{"formula": "Au₃Cu", "case": "(0001) surface slab, ~12 Å slab cut parallel to {0001} of the hexagonal parent structure, with Pd occupying the outermost Au sites", "xc": "r²SCAN", "work function [eV]": 5.0}
{"formula": "BiCa₂Pd₂ (100) surface", "sg": "C2/c", "case": "film thickness 19.4 Å", "xc": "HSE", "remark": "doubtful: this k-mesh is coarse for a metal", "work function [eV]": 2.7}
{"formula": "Ba₂CuZn (101̄0) surface", "sg": "P6₃/mmc", "case": "film thickness 11.6 Å", "xc": "r²SCAN", "remark": "doubtful: the k-mesh, or the interpolation on it, may be too coarse", "work function [eV]": 2.6}
{"formula": "C₅Nb₂Ta₄ (110) surface", "sg": "C2/m", "case": "film thickness 9.0 Å", "xc": "r2SCAN+SOC", "work function [eV]": 3.6}
{"formula": "Mo₂O₆W (100) surface", "sg": "P4₂/mnm", "case": "film thickness 9.8 Å", "xc": "GGA-PBEsol", "work function [eV]": 6.1}
{"formula": "Mn₂B (dimanganese boride)", "sg": "I4/mcm", "case": "(100) surface, film thickness 5.0 Å", "xc": "r²SCAN", "remark": "doubtful", "work function [eV]": 3.5}
{"formula": "TaTe₂ (tantalum ditelluride)", "sg": "R3m", "case": "two-dimensional crystal, 3 monolayers", "xc": "LDA", "work function [eV]": 5.3}
{"formula": "AuCu₂ (110) surface", "sg": "I4/mmm", "case": "film thickness 8.6 Å", "xc": "GGA-PBEsol", "work function [eV]": 5.0}